GdCo3 (R-3m): calculated and measured properties

Density: calculated: r²SCAN 9.33 g/cm³ | lab: 9.26 g/cm³
Net moment: calculated: r²SCAN 0.792 μB/atom | lab: 0.55 μB (saturation moment per atom)